DFT results

gas-phase negative-ion formation process LaCl + e⁻ → Cl + La⁻ by PBE0-D3(BJ)//ωB97X-D3(BJ) (remark: not checked against measurements; a ground state's spin is unsure; an atom's spin-orbit lowering may be too small) => thermochemical threshold E<sub>th</sub>(0 K) 4.67 eV
gas-phase dissociative ionization e⁻ + PdCl2(PMe3) → PdCl2⁺ + PMe3 + 2 e⁻ by r2SCAN-D4//ωB97X-D3(BJ) (remark: not checked against measurements) => thermochemical threshold E<sub>th</sub>(0 K) 13.14 eV
gas-phase dissociative ionization e⁻ + GaBr3(PMe3) → GaBr3⁺ + PMe3 + 2 e⁻ by B2GP-PLYP-D3(BJ)//ωB97X-D3(BJ) (remark: not checked against measurements) => thermochemical threshold E<sub>th</sub>(0 K) 12.00 eV
gas-phase dissociative electron attachment e⁻ + Se(NHMe)2 → Se(NHMe)⁻ + NHMe by B2GP-PLYP-D3(BJ)//ωB97X-D3(BJ) (remark: not checked against measurements) => thermochemical threshold E<sub>th</sub>(0 K) 0.75 eV
gas-phase ion-pair formation e⁻ + SiMe2Cl → SiMe2⁺ + Cl⁻ + e⁻ by r2SCAN-D4//ωB97X-D3(BJ) (remark: not checked against measurements) => thermochemical threshold E<sub>th</sub>(0 K) 8.02 eV
the gas-phase dissociative ionization e⁻ + GeMe2(OH)2 → GeMe(OH)2⁺ + CH3 + 2 e⁻ by CCSD(T)//ωB97X-D3(BJ) (remark: not checked against measurements) => thermochemical threshold E<sub>th</sub>(0 K) 10.40 eV
the gas-phase dissociative ionization e⁻ + GeClBr → GeCl⁺ + Br + 2 e⁻ by CCSD(T)//ωB97X-D3(BJ) (remark: not checked against measurements) => thermochemical threshold E<sub>th</sub>(0 K) 10.78 eV
gas-phase dissociative electron attachment e⁻ + Rh(EtCp) → Rh + EtCp⁻ by r2SCAN-D4//ωB97X-D3(BJ) (remark: not checked against measurements; a ground state's spin is unsure; an atom's spin-orbit lowering may be too small) => thermochemical threshold E<sub>th</sub>(0 K) 1.47 eV